orthorhombic In4Se3S [Pmn21, #31], freestanding sheet, 2 layers / PBE+D3(BJ) (remark: doubtful) / ionization energy 5.83 eV
orthorhombic PtMo3Se8 [Pmm2, #25], Vac_Mo^{0} (site 2 of 3), 24-atom cell, from the pure elements / PET-OMAD-S (machine-learned potential) (remark: doubtful: it includes the strain energy of another functional's geometry) / defect formation energy 2.32 eV
rhombohedral CoNi [R-3m, #166], (10-10) slab, 4.9 Å film / PBEsol / avg. NN distance r_NN 2.375 Å / geometric slab thickness excluding atomic radii 4.066 Å / closest atom–atom distance 2.350 Å
monoclinic In2GaAl2Sb5 [Cm, #8] / r2SCAN (remark: doubtful: it includes the strain energy of another functional's geometry) / enthalpy of formation -0.23 eV per atom
VNbO4 [Cmmm] / BLYP / theoretical energy band gap 0.00 eV
trigonal Hf2TiCN2 [P3m1, #156], Vac_N^{0} (site 4 of 4), 36-atom cell, from the pure elements / PBE / defect formation energy 3.23 eV
monoclinic Na3BN2 [P21/c, #14], N_i^{0}, 24-atom cell / r2SCAN / theoretical widest DOS gap near the Fermi level E_F 1.316 eV / theoretical energy gap between occupied and unoccupied states 1.316 eV
tetragonal Pb2AlNbO6 [P4/mmm, #123], Pb_Al^{0}, 40-atom cell / PBE (remark: doubtful) / total spin magnetic moment of the cell 0.000 μ_B / maximum spin magnetic moment on a single atom 0.000 μ_B
ReTe2 [Pa-3], (110) surface, 9.2 Å film / PBEsol / density of states N(E) averaged over approximately E_F ± 0.2 eV 0.709 states/eV per atom
tetragonal NaLiH2 [P4/mmm, #123] / r2SCAN / maximum phonon frequency at Γ (simulation cell) 1042 cm-1 / E_mix (ref. NaH and LiH, both Fm-3m) 61.93 meV per atom
monoclinic SnSi5Ge5C [Pm, #6] / PBEsol / density of states N(E) averaged over approximately E_F ± 0.4 eV 0.127 states/eV per atom
Cd2SbPO6, freestanding sheet / r2SCAN (remark: doubtful) / ionization energy 6.53 eV
monoclinic GeTi3O8 [C2/m, #12], Vac_Ge^{0}, 48-atom cell, from the pure elements / WC (remark: doubtful: it includes the strain energy of another functional's geometry) / defect formation energy 10.35 eV
tetragonal NaFeAs [P4/nmm, #129] / PBE / density of states N(E) averaged over approximately E_F ± 0.4 eV 0.638 states/eV per atom
trigonal CdZnSeTe [P3m1, #156], (11-20) slab, 8.5 Å film / PBEsol / ionization energy 5.47 eV
cubic SrH2 [Fm-3m, #225], (110) slab, 8.3 Å film / LDA (remark: doubtful: it includes the strain energy of another functional's geometry) / γ_surf 0.61 J m⁻²
hexagonal Na3LiS4 [P-6m2, #187], (11-20) slab, 6.5 Å film / LDA / electron affinity χ 3.11 eV
trigonal TiPt2S2Se4 [P3m1, #156], Ti_Pt^{0} (next to 3 S and 3 Se), 36-atom cell, from the pure elements / PBE+D3(BJ) / defect formation energy -1.63 eV
baddeleyite-type HfO2, (001) slab, 5.2 Å film / RPBE / electron affinity χ 2.40 eV [expt.: HfO2 (phase not stated): electron affinity 2.5 eV]
orthorhombic HfGeO4 [Cmmm, #65], (100) slab, 9.8 Å film / PBE / γ_surf 0.93 J m⁻²
cubic CoAl3 [Pm-3m, #221], Si_Al, 1 in 24 / PET-MAD-S 1.6 (machine-learned potential) / substitution energy E_sub 0.52 eV
monoclinic Nb2WVO8 [P2/m, #10] / LDA / enthalpy of formation -2.68 eV per atom
InGaAsSb [R3m], (11-20) surface, 6.6 Å film / PBE / avg. NN distance r_NN 2.579 Å / geometric slab thickness excluding atomic radii 4.931 Å / closest atom–atom distance 2.451 Å
trigonal PbSbAsO6 [P312, #149], (11-20) slab, 5.2 Å film / r2SCAN / electron affinity χ 3.85 eV
PtGeO3 [Cc], (010) surface, 11.7 Å film / PBEsol / γ_surf 1.37 J m⁻²
fct CoPt, (110) slab, 5.6 Å film / PBEsol / avg. NN distance r_NN 2.589 Å / geometric slab thickness excluding atomic radii 3.727 Å / closest atom–atom distance 2.568 Å
Al2CS [R-3m], (11-20) surface, 9.6 Å film / PBEsol / electron affinity χ 4.65 eV
cubic Ge5SiN8 [F-43m, #216], C_N (next to 4 Ge), 3.12% C / PBEsol / cell length a 8.183 Å / mean distance between the dopant and its 4 nearest neighbours 1.971 Å / volume change per atom 0.527 %
TaMo3N4, (10-10) thin film, about 7 Å thick, with As for the outermost N / PBEsol / density of states N(E) averaged over approximately E_F ± 0.2 eV 0.633 states/eV per atom
orthorhombic SnPb2SiCGe3 [Amm2, #38], (010) slab, 8.3 Å film / PBE / density of states N(E) averaged over approximately E_F ± 0.2 eV 0.299 states/eV per atom
tetragonal La6In2CO [P4/mmm, #123], Ba_La (next to 2 C), 3.33% Ba / PBE / cell length a 5.191 Å / lattice constant c 10.35 Å / mean distance between the dopant and its 2 nearest neighbours 2.826 Å / volume change per atom 0.735 %
monoclinic HfZrSe2Te2 [Pm, #6], freestanding sheet, 2 layers / PBEsol / density of states N(E) averaged over approximately E_F ± 0.2 eV 0.212 states/eV per atom